Computed values

At the HSE06 + spin-orbit coupling level, P for Si in plane 1 (site 1, with 2 Pt and 2 Si as neighbours) at a contact of amorphous Pt0.50Si0.50 on Si, sample 3 shows a segregation energy with respect to a bulk site of -1.07 eV and an electron barrier height shift of -0.148 eV.

According to PET-MAD (a learned potential), atomic oxygen on a +2.7% strained Ni(111) surface has an O adatom adsorption energy (1/4 ML) of -3.71 eV, a differential O chemisorption energy (1/4 → 1/2 ML) of -2.88 eV, an incremental adsorption energy of O from 1/2 to 1 ML coverage of -1.25 eV and a ν(O–surface) at 1/4 ML coverage of 513 cm^-1.

According to a tunnelling model on HSE06 + spin-orbit coupling, the Sn-doped a-Ti0.50(Si,Ge)0.50/Si0.5Ge0.5 contact (wide-cell sample 2, dopant on Ge site 8 in plane 5, with 1 Ge and 3 Si neighbors) has a log10(ρc [Ω·cm²]) of -8.56.

According to OrbMol (a learned potential, on PBE0 structures), the insertion of CF(OCH3) into FH2Si-PH2 has a precursor complex binding energy of 16.38 kJ mol⁻¹, an insertion TS energy relative to isolated reactants of 29.89 kJ mol⁻¹ and an energy change of the reaction of -135.27 kJ mol⁻¹.

At the PET-MAD (a learned potential) level, As hopping along Si³⁺-Si³⁺-O at a Si(001)/SiO2 interface, model B (entry 3: Si-Si 2.26 Å, Si-O-Si 128°) shows a final-state energy relative to the initial state of the hop of -0.956 eV and a migration energy of 0.0774 eV.

According to r2SCAN (VASP, relaxed), a-Ti0.50Si0.50/Si interface model 1 with In_Si in plane 3 (site 2, 4 Si in the first shell) has a segregation energy with respect to a bulk site of -0.411 eV, an electron barrier height shift of 0.373 eV and a dopant-induced volume change of 5.67 Å3.

According to LDA (SIESTA, unrelaxed, basis: double-ζ polarised), a Σ3 (112) twin boundary in rhodium has a grain boundary specific resistivity of 0.3577 fΩ m².

At the the mean of r2SCAN and BEEF-vdW level, O/Ni/Co/Ni(111) shows an O adatom adsorption energy (1/4 ML) of -2.19 eV, a differential O chemisorption energy (1/4 → 1/2 ML) of -1.18 eV, an incremental adsorption energy of O from 1/2 to 1 ML coverage of 0.325 eV, a change in work function at a coverage of 1/4 monolayer of 0.99 eV, a ν(O–surface) at 1/4 ML coverage of 498 cm^-1 and an E(swapped) − E(unswapped) for the top two layers under oxygen of -0.064 eV atom⁻¹.